Al_Se in free-standing monolayer 2H-MoSe2; HSE06 (remark: such values missed their lab check); transition level ε(0/+) measured from the VBM 0.12 eV; transition level ε(0/+) measured down from the CBM 1.86 eV; ε(+1/0) − E_vac -5.60 eV; transition level ε(-/0) measured from the VBM 1.03 eV; transition level ε(-/0) measured down from the CBM 0.94 eV; ε(0/-1) − E_vac -4.69 eV
β-gallia, V_{O}, on the O site with 4 Ga neighbours at a mean 2.01 Å, net spin 0 μB at charge +2 and 1 μB at charge +1, in a metastable form at charge +1; DD-r2SCAN (remark: one charge is never the lowest (negative U); from an extrapolated curve; such barriers missed their lab check, and real ones can be far lower); electron capture barrier Eb (classical, CCD, initial charge state q = +2) 0.01 eV; Marcus barrier for electron capture in charge state +2 0.02 eV
w-Al0.67Sc0.33N with 18.8% Ge and 6.25% compensating vacancies on the cation sublattice, stress-free, one quasi-random Al20Sc16Ge9N48 cell, single domain; HSE06 (remark: not checked against measurements); elastic tensor component C11 273 GPa; elastic tensor component C12 130 GPa; elastic tensor component C13 110 GPa; elastic tensor component C33 187 GPa; elastic tensor component C44 95 GPa
anatase titania, Fe_{Ti}, charge +1, spin 3/2, about D2d symmetry, nucleus: O with 3 Ti at 1.93 to 1.97 Å, 4.24 Å from the atom with the most spin, mean of 8 alike; r2SCAN on HSE06 geometries (remark: a lower, rearranged state exists); quadrupolar coupling constant χ of oxygen-17 -0.99 MHz; integrated spin magnetization in the atom's Voronoi volume 0.003 electrons
zinc blende Si0.5Ge0.5, Ir_{Si}, an ordered alloy, in its lowest form at each charge; HSE06 (remark: the same atoms are lower as another defect; the spin is unsure; not checked against measurements); relaxation volume of the defect with charge -1, electron chemical potential at the VBM -1.2 Å3; defect relaxation volume in charge state -1 at EF = E_CBM 1.7 Å3; minimum dE_f/dε over defect orientations for biaxial tensile strain in the (001) plane, q = -1, EF at the VBM -73 meV/%; largest (most positive) strain derivative of the formation energy among defect orientations, (001) biaxial tension, charge state -1, Fermi level at the valence band maximum 48 meV/%; rate of change of the formation energy with uniaxial-stress tensile strain along [110], q = -1, Fermi energy at the valence band edge, lowest value over orientations -119 meV/%; strain coefficient of the formation energy (tension positive) for uniaxial loading along [110] with free lateral relaxation, most positive over orientations, charge -1, Fermi level at EV 49 meV/%
gaseous Pd(O2CH), name: (formato)palladium; binary-encounter-Bethe (BEB) theory on Hartree-Fock orbitals with an ωB97M-V threshold (remark: not checked against measurements; Hartree-Fock's electronic state may differ from DFT's); k_ion (Maxwellian electrons, kBT = 2 eV) 1.6e-16 m³/s; k_ion (Maxwellian electrons, kBT = 3 eV) 1.5e-15 m³/s; k_ion (Maxwellian electrons, kBT = 5 eV) 1.1e-14 m³/s; k_ion (Maxwellian electrons, kBT = 10 eV) 6e-14 m³/s
a-InGaZnO (In:Ga:Zn = 1:1:4), O atom (bonded to 1 Ga and 3 Zn; to 1 Ga and 2 Zn without the defect; 2.60 Å from the defect) at an O vacancy holding two H (charge 0; as two H on metals; the missing O was bonded to 2 Ga and 1 Zn; nearest metals Zn at 1.9 Å, Ga at 1.9 Å, Ga at 2.1 Å, Ga at 3.0 Å and Ga at 3.1 Å); HSE06 on r2SCAN geometries (remark: such values missed their lab check; a learned potential made the glass; includes a lasting rearrangement of the glass); C_Q(¹⁷O) -3.98 MHz
gaseous ZrCl2(NEtMe), name: dichloro(ethylmethylamido)zirconium; ωB97M-V//ωB97X-D3(BJ); Zr 4d contribution to the orbital from which the electron is removed in vertical ionisation 70 %; Zr 5s contribution to the orbital from which the electron is removed in vertical ionisation 25 %; fraction of the vertically ionized orbital outside the occupied free-atom shells 4 %; rms radius of the orbital vacated by ionization without geometry relaxation 1.6 Å
Ta3N5 [Cmcm]; RPBE//rev-vdW-DF2 (remark: not checked against measurements); ΔfH at T = 298 K, harmonic, referenced to Ta(s) + N2(g) at p(N2) = 1 bar -0.880 eV per atom
β-Si3N4(0001) surface with 6.0 NH2/nm² and 6.0 NH/nm², reaction N-H* + GaMe3 → N-GaMe2* + CH4 (first ligand exchange), 1.50 nm² cell; rev-vdW-DF2//r2SCAN+rVV10 (remark: r2SCAN+rVV10 missed its lab check on barriers); Ea from the adsorbed state 1.31 eV; apparent activation energy (TS relative to the separated reactants) 0.42 eV; reverse activation energy from the adsorbed products 1.43 eV
trimethyl(pyrrolidino)silane adsorbed on amorphous Al2O3 with 7.2 OH per nm², coverage 0.90 per nm², intact; r2SCAN+rVV10 (remark: one small patch, and a learned potential made the glass; the surface is metastable, as it has a lower form; a bond of the surface opens); minimum N-Al distance between adsorbate N and surface Al 2.11 Å; largest change in Si-N bond length on adsorption 0.100 Å; largest change in C-N bond length on adsorption 0.066 Å; largest change in Si-C bond length on adsorption -0.016 Å
adsorbed CHC on CoSi(100) (mixed Co/Si termination, 13.7 Si/nm² preadsorbed), 1.17 nm² cell; optB88-vdW//rev-vdW-DF2 (remark: the same calculation in rev-vdW-DF2 missed its lab check on clean surfaces); formation energy referenced to gas-phase CH4 and H2 3.02 eV; shift in adsorption energy vs. the clean surface (positive if weaker) -0.20 eV
Langmuir–Hinshelwood step MoF5* + AlH2* → MoF4* + AlH2F* on Mo(110); r2SCAN+rVV10//rev-vdW-DF2 (remark: the same calculation in rev-vdW-DF2 missed its lab check); ETS − EIS, with the reactants adsorbed separately as the initial state 0.38 eV
Tc + Cs system (two neutral atoms in free space), lowest electronic state found, head-on collision, by centre-of-mass energy; scalar-relativistic Hartree-Fock (remark: not checked against measurements); closest-approach distance at 3000 eV 0.517 Å
a-InGaZnO (In:Ga:Zn = 1:3:2), In atom (bonded to 5 O; 3.30 Å from the defect) at interstitial H (charge -1; as a hydroxyl; nearest metals Zn at 2.6 Å, Ga at 2.6 Å, Ga at 2.7 Å, In at 3.3 Å and In at 3.3 Å); LAK on r2SCAN geometries (remark: such values missed their lab check, which had only other elements; a learned potential made the glass; metals trap two of the electrons, and in HSE06 such forms are almost never as stable as charge +1); QCC C_Q for In-115 -200 MHz
4H-carborundum, B_{C}-F_{i} associate, 4H polytype, charge +1, spin 1/2, on the quasi-cubic site of C, about Cs symmetry, nucleus: Si with 3 C at 1.87 to 1.90 Å and 1 B at 1.92 Å, 1.92 Å from the atom with the most spin, mean of 2 alike; HSE06 (remark: the isotropic part lacks core polarization); ²⁹Si A-tensor principal component of least magnitude 6.21 MHz; middle principal silicon-29 HFC value by magnitude 14.9 MHz; largest-magnitude principal value of the ²⁹Si hyperfine tensor 16.2 MHz